Calculated properties

TiSc4N5 (space group I4/mmm)
functional: r2SCAN
electronic DOS in a window of about ±0.4 eV centered on the Fermi energy: 0.157 states/eV per atom

TaN (space group P-62m), Ca substituting for Ta (3-fold site), 1 in 18
functional: PBEsol
electronic DOS in a window of about ±0.4 eV centered on the Fermi energy: 0.168 states/eV per atom

hexagonal WC (space group P-6m2), Ru dopant on a W site, 1-in-18 replacement
functional: r2SCAN
electronic DOS in a window of about ±0.4 eV centered on the Fermi energy: 0.119 states/eV per atom

Ni2IrSc4 (space group R-3m), neutral vacancy on the Sc sublattice (7-fold site), 28-atom supercell
functional: r2SCAN
electronic DOS in a window of about ±0.4 eV centered on the Fermi energy: 0.585 states/eV per atom

BiPtCa4O (space group I4mm), neutral antisite Ca on the Bi sublattice, 35-atom supercell
functional: PBEsol
electronic DOS in a window of about ±0.4 eV centered on the Fermi energy: 0.439 states/eV per atom

Ti5ZrC6 (space group P4/mmm), neutral vacancy on the Ti sublattice (site 2 of 3), 48-atom supercell
functional: HISS
electronic DOS in a window of about ±0.4 eV centered on the Fermi energy: 0.118 states/eV per atom

BiSnInAu3 (space group R3), neutral antisite In on the Bi sublattice, 24-atom supercell
functional: r2SCAN
electronic DOS in a window of about ±0.4 eV centered on the Fermi energy: 0.405 states/eV per atom

ε-Ti2N (space group P42/mnm)
functional: r2SCAN+SOC
electronic DOS in a window of about ±0.4 eV centered on the Fermi energy: 0.469 states/eV per atom